Compound & Symmetry & Case & Theory & Remark & Magnetic moment [μ_B/atom] \\
\hline
calcium lutetium iron oxide (CaLu2FeO6) & #148 & - & PBEsol & - & 0.20 \\
intermetallic MnRhLi2 & #225 & at 3 GPa & LDA & - & 1.12 \\
BaSrMn2O6 & Fm-3m & - & r2SCAN & not the ground state & 0.61 \\
mercury vanadium sulfide (HgV2S4) & #227 & - & LDA & - & 0.55 \\